{"formula": "tetragonal KIr₂As₂", "sg": "No. 139", "xc": "DFT-r2SCAN", "density [g/cm³]": 8.79, "energy above competing phases [meV/atom]": -91, "cohesive energy [eV/atom]": 4.71, "states at Fermi level [per eV per atom]": 0.25}